Calculated properties

| Compound | Space group | System | Method | Result |
|---|---|---|---|---|
| Sn2NiPtZr2 | R3m, #160 | - | GGA-PBEsol | direction-averaged hole mass m_h (harmonic mean) 0.593 m0 |
| Ga3InSe2S2 | P3m1, #156 | - | PET-OMat-S+D3(BJ) (machine-learned potential) | bulk modulus 33 GPa |
| NbSe2F | P2_12_12_1, #19 | - | GGA-PBEsol | heat of formation -1.14 eV per atom |
| LaI2 (lanthanum diiodide) | I4/mmm, #139 | - | PBE+D3(BJ) | density of states within about 0.2 eV of the Fermi energy 0.403 states/eV per atom; average v_F 4.308 10⁵ m/s; polarization-averaged intraband plasma energy 2.453 eV; bare in-plane plasma frequency ω_p,ab 2.952 eV; c-axis Drude plasma frequency 0.785 eV; product of resistivity and electron mean free path, averaged over directions 37.50 10⁻¹⁶ Ω m² |
| GeSc2Te4 | R-3m | - | GGA-PBE | crystal density 4.930 g/cm³; mean nearest-neighbor separation 2.823 angstrom; cell parameter a 3.945 angstrom; c 50.46 angstrom; mean bond length between the Sc site and its 6 nearest neighbours 3.329 angstrom |
| NiPt8Fe7 | Cmmm, #65 | biaxial ε_∥ = -2%, (001) plane | GGA-PBEsol | net magnetic moment μ 1.44 μB/atom |
| MoVS4 | P-6m2 | -3.6% biaxial strain in the (0001) plane | LDA | theoretical E_g 0.00 eV |
| Al2InP3 | R3, #146 | - | HSE06@PBE | theoretical minimum vertical band gap 2.544 eV |